PW91 predicts that a neutral Ge-on-Si antisite (site 2 of 5) in GeSi5N8 (space group Pm) (28-atom cell, from the pure elements) (remark: doubtful: it includes the strain energy of another functional's geometry) has an E_form of 3.03 eV.
MACE-MPA-0+D3(BJ) (machine-learned potential) predicts that a neutral In vacancy defect (Vac(In)) in CdZnIn4O8 (space group F-43m, No. 216) (relative to the pure elements, supercell of 28 atoms) has an E_form of 8.19 eV.
PET-MAD-S 1.6 (machine-learned potential) predicts that neutral Mo on the W site (Mo(W)) (site 1 of 3) in W3MoS6Se2 (space group P3m1, No. 156) (relative to the pure elements, supercell of 36 atoms) (remark: doubtful: it includes the strain energy of another functional's geometry) has an E_form of -0.20 eV.
DFT-r2SCAN predicts that a neutral O vacancy defect (Vac(O)) (site 2 of 4) in WRu3O8 (space group Pmmm, No. 47) (relative to the pure elements, supercell of 24 atoms) (remark: doubtful: the cells may differ in a second way, such as a distortion that only some of them made, so their differences needn't come from the stated change) has an E_form of 3.92 eV.
PET-MAD-S 1.6+D3(BJ) (machine-learned potential) predicts that a neutral Se vacancy defect (Vac(Se)) (3-fold site) in Sb6SSe4Te4 (space group Cm, No. 8) (relative to the pure elements, supercell of 30 atoms) has an E_form of 1.66 eV.
DFT-PBE gives a neutral native C interstitial (C(i)) in GeSi4C4Sn (space group Cm, No. 8) (relative to the pure elements, supercell of 30 atoms) an E_form of 2.96 eV.
RPBE gives a neutral Na vacancy (site 2 of 4) in Na6AuCuO4 (space group Cmmm) (48-atom cell, from the pure elements) (remark: doubtful: it includes the strain energy of another functional's geometry) an E_form of 2.45 eV.
DFT (LDA) gives a neutral Sn vacancy in SnHfO4 (space group Cmmm) (24-atom cell, from the pure elements) (remark: doubtful: it includes the strain energy of another functional's geometry) an E_form of 12.34 eV.
PBE+D3(BJ) gives a neutral Se vacancy (next to 6 Sb) in BiSb3Se3Te3 (space group Cm) (30-atom cell, from the pure elements) an E_form of 2.05 eV.
PET-OMat-S (machine-learned potential) predicts that a neutral P vacancy defect (Vac(P)) in rock-salt scandium phosphide (space group Fm-3m, No. 225) (Sc-rich limit, 32-atom supercell) has an E_form of -0.34 eV.
DFT-r2SCAN gives a neutral Hf vacancy defect (Vac(Hf)) (site 3 of 3) in Hf3Zr2C2N3 (space group Cm, No. 8) (relative to the pure elements, supercell of 30 atoms) (remark: doubtful: it includes the strain energy of another functional's geometry) an E_form of 4.38 eV.
DFT-PBE predicts that a neutral O interstitial in hP12-WB2 (space group P63/mmc) (48-atom cell, B-rich) has an E_form of 2.03 eV.
vdW-DF-C09 gives a neutral In vacancy (site 3 of 4) in In4P3As (space group R3m) (under +1% of biaxial strain in the (0001) plane ({111} on the underlying cubic axes), 32-atom cell, from the pure elements) (remark: doubtful: it includes the strain energy of another functional's geometry) an E_form of 3.59 eV.
DFT-PBEsol gives a neutral Rb vacancy defect (Vac(Rb)) in NaCl-type rubidium bromide (Br-rich limit, 32-atom supercell) (remark: doubtful) an E_form of 1.14 eV.
DFT-PBE gives a neutral interstitial H atom (H(i)) in rhombohedral antimony (space group R-3m, No. 166) (relative to the pure elements, supercell of 32 atoms) (remark: doubtful: it includes the strain energy of another functional's geometry) an E_form of 1.16 eV.
MACE-MPA-0+D3(BJ) (machine-learned potential) predicts that a neutral Ga vacancy defect (Vac(Ga)) (site 2 of 3) in InGaP2 (space group P3m1, No. 156) (relative to the pure elements, supercell of 36 atoms) has an E_form of 3.20 eV.
PET-OMat-S+D3(BJ) (machine-learned potential) predicts that neutral K on the Lu site (K(Lu)) in potassium lutetium tetrafluoride (KLuF4) (space group R-3m, No. 166) (relative to the pure elements, supercell of 24 atoms) has an E_form of 12.33 eV.
MACE-MPA-0 (machine-learned potential) predicts that neutral Mo on the Si site (Mo(Si)) in beta-molybdenum disilicide (Mo-rich limit, 27-atom supercell) has an E_form of 1.31 eV.
DFT (LDA) gives neutral Ga on the In site (Ga(In)) in InGa2AlP4 (space group P-4m2, No. 115) (relative to the pure elements, supercell of 32 atoms) (remark: doubtful: it includes the strain energy of another functional's geometry) an E_form of -0.40 eV.
DFT (LDA) predicts that a neutral O vacancy defect (Vac(O)) (next to 2 Nb) in ZrNbO4 (space group P-4m2, No. 115) (relative to the pure elements, supercell of 24 atoms) (remark: doubtful: it includes the strain energy of another functional's geometry) has an E_form of 5.28 eV.
Stillinger-Weber (force field) gives a neutral vacancy (Vac(Si)) (site 1 of 3) in open-framework silicon (Si24) (space group Cmcm, No. 63) (relative to the pure elements, supercell of 60 atoms) an E_form of 3.35 eV.
PET-MAD-S 1.6 (machine-learned potential) gives a neutral S-on-Hg antisite in CdHgSSe (space group Pmm2) (32-atom cell, from the pure elements) an E_form of 1.97 eV.
rVV10 gives a neutral S vacancy defect (Vac(S)) (site 2 of 6) in WTaS3Se (space group P3m1, No. 156) (relative to the pure elements, supercell of 36 atoms) an E_form of 3.62 eV.
DFT-PBE predicts that a neutral As-on-Sb antisite in GaAlAsSb (space group P3m1) (36-atom cell, from the pure elements) (remark: doubtful: it includes the strain energy of another functional's geometry) has an E_form of -0.69 eV.
SevenNet-l3i5 (machine-learned potential) gives a neutral Ti vacancy defect (Vac(Ti)) in ZrTi2O (space group Cmmm, No. 65) (relative to the pure elements, supercell of 32 atoms) an E_form of 1.73 eV.
DFT (LDA) predicts that a neutral O interstitial in TiN (space group Immm) (under +1% of biaxial strain in the (110) plane, 32-atom cell, N-rich) (remark: doubtful: it includes the strain energy of another functional's geometry) has an E_form of 1.40 eV.
MACE-MPA-0 (machine-learned potential) predicts that a neutral native La interstitial (La(i)) in lanthanum hexaboride (LaB6) (space group Pm-3m, No. 221) (B-rich limit, 28-atom supercell) has an E_form of 12.97 eV.
DFT-PBEsol predicts that a neutral N vacancy (next to 3 Nb and 3 Ti) in Ti2NbMoN4 (space group P-3m1) (32-atom cell, from the pure elements) has an E_form of 3.43 eV.
PET-OMat-S (machine-learned potential) predicts that a neutral Mo vacancy defect (Vac(Mo)) (site 2 of 2) in TiMoN2 (space group P3m1, No. 156) (relative to the pure elements, supercell of 32 atoms) has an E_form of 1.37 eV.
MACE-MPA-0 (machine-learned potential) predicts that a neutral Sb-on-Ru antisite (11-fold site) in Ru2PSb (space group Pmn21) (32-atom cell, from the pure elements) has an E_form of 1.94 eV.
DFT-r2SCAN predicts that a neutral Ga vacancy defect (Vac(Ga)) (site 1 of 3) in Ga3AlN2P2 (space group P3m1, No. 156) (relative to the pure elements, supercell of 32 atoms) (remark: doubtful: it includes the strain energy of another functional's geometry) has an E_form of 1.82 eV.
DFT-PBE predicts that a neutral Hf-on-Zr antisite in ZrHfCN (space group R3m) (28-atom cell, from the pure elements) has an E_form of -0.11 eV.